According to TASK, Zr$_{2}$N$_{2}$O (space group No. 139) ((001) biaxial strain, ε = +0.8%) has a theoretical band-gap energy of 2.38 eV. According to PBEsol, Pt$_{3}$Pd$_{5}$ (space group No. 166) has a theoretical band-gap energy of 0.00 eV.